Simulation summary

formula	symmetry	functional	lowest zone-center optical phonon frequency (negative if imaginary) [cm-1]
Ba2SnO4	Pbam	r²SCAN	66.42